Calculated properties

At the r2SCAN level, a (11-20)-oriented surface of MgTi5 (P-6m2, No. 187) (7.3 Å film) shows a calculated band gap of 0.00 eV.

At the PBEsol level, a substitutional zinc impurity at the zirconium site (Zn_Zr) in cubic zirconium carbide (1 in 16) shows a lattice constant a of 4.662 Å, a mean distance from the doped site to its 6 nearest neighbours of 2.380 Å and a change in volume per atom of -0.465 %.

According to HSE06, a substitutional magnesium impurity at the scandium site (Mg_Sc) (next to 2 As, 3 P and 1 Sb) in Sc6P3As2Sb (P-1, No. 2) (1 in 18) has a density of states within about 0.4 eV of the Fermi level of 0.125 states/eV per atom.

According to PET-OMat-S (machine-learned potential), V3CrAl5 (Imm2, No. 44) has an elastic Debye temperature of 456.7 K.

At the r2SCAN+D3(BJ) level, a neutral palladium-on-tin antisite defect (Pd_Sn) in PdSn2 (Fm-3m, No. 225) (24-atom cell, Sn-rich) shows a formation energy of 1.26 eV.

According to PET-OMat-S (machine-learned potential), a (100)-oriented surface of ordered Cd0.5Zn0.5S (P-4m2, No. 115) (17.7 Å film) has a surface energy of 0.35 J/m2.

According to HSE06, a (110)-oriented surface of HfRuCoAl (F-43m, No. 216) (8.6 Å film) has a density of states within about 0.2 eV of the Fermi level of 0.320 states/eV per atom.

At the PBEsol level, a (100)-oriented surface of V3Ru4Ni (I4/mmm, No. 139) (10.5 Å film) shows a surface energy of 2.79 J/m2.

At the r2SCAN+rVV10 level, a (10-10)-oriented surface of strontium nickelate (P63mc, No. 186) (18.5 Å film) shows an ionization energy of 4.49 eV.

According to r2SCAN, a neutral missing nitrogen atom (Va_N) (next to 4 V and 2 Zr) in HfZr3VN5 (I4mm, No. 107) (50-atom cell) (remark: not the ground state) has a density of states within about 0.4 eV of the Fermi level of 0.318 states/eV per atom, a spin polarisation near the Fermi level of 1.43 %, a net spin moment of the cell of 9.547 μB and a largest spin moment on one atom of 1.969 μB.

At the optB88-vdW level, a neutral silver-on-chlorine antisite defect (Ag_Cl) in Cs2AgPbCl6 (I4/m, No. 87) (40-atom cell, from the pure elements) (remark: doubtful: it includes the strain energy of another functional's geometry) shows a formation energy of 1.64 eV.

According to optB88-vdW, Ti2WNi (P4/mmm, No. 123) has a density of states within about 0.4 eV of the Fermi level of 0.946 states/eV per atom.

According to PBEsol, a (0001)-oriented surface of D024 ZrPd3 (16.1 Å film) has a density of states within about 0.2 eV of the Fermi level of 0.171 states/eV per atom.

At the rev-vdW-DF2 level, a substitutional silicon impurity at the aluminum site (Si_Al) in ordered In0.8Al0.2P0.8As0.2 (I-4m2, No. 119) (1 in 5) (remark: doubtful: it includes the strain energy of another functional's geometry) shows a substitution energy of 1.83 eV.

According to PET-OMat-S (machine-learned potential), a neutral magnesium-on-tin antisite defect (Mg_Sn) in MgLa9Sn2 (P4/mmm, No. 123) (24-atom cell, from the pure elements) has a formation energy of 1.82 eV.

At the HSE06 level, a substitutional cobalt impurity at the iridium site (Co_Ir) in RuIr3 (P63/mmc, No. 194) (1 in 18) (remark: doubtful: the cells may be in different spin or electronic states, so their differences needn't come from the stated change) shows a substitution energy of -0.49 eV.

At the PBEsol level, a substitutional rhodium impurity at the tin site (Rh_Sn) in cubic barium stannate (Pm-3m, No. 221) (1 in 8) shows a net spin moment of the cell of 1 μB and a largest spin moment on one atom of 0.516 μB.

According to r2SCAN, ordered Si0.5Ge0.5 (R3, No. 146) has a lattice constant a of 6.764 Å and a lattice constant c of 19.38 Å.

At the rVV10 level, Ga2Te4Se (C2/m, No. 12) (remark: doubtful: the gap is so narrow that the bands may be inverted) shows a hole mass (harmonic mean over directions) of 0.270 m_e.

According to PBEsol, a (10-11)-oriented surface of SrMg2As2 (P-3m1, No. 164) (10.1 Å film) has a surface energy of 0.56 J/m2.

According to r2SCAN, P substituting for N in Ti4AlCN2 (P63/mmc) (8.33% P) has a lattice constant a of 3.034 Å, a lattice constant c of 23.54 Å, a mean distance from the doped site to its 6 nearest neighbours of 2.303 Å and a change in volume per atom of 2.366 %.

At the PBEsol level, a neutral missing lanthanum atom (v_La) in ordered LaIr2Ge0.5Si1.5 (P-4m2, No. 115) (30-atom cell, from the pure elements) shows a formation energy of 4.68 eV.

At the r2SCAN+SOC level, a substitutional yttrium impurity at the lanthanum site (Y_La) (13-fold site) in La6CoTe2 (P31m, No. 157) (1 in 18) shows a density of states within about 0.4 eV of the Fermi level of 1.028 states/eV per atom.

At the SevenNet-l3i5 (machine-learned potential) level, the (010) surface of Cr5Al (Cmmm) (12.1 Å film) shows a surface energy of 3.85 J/m2.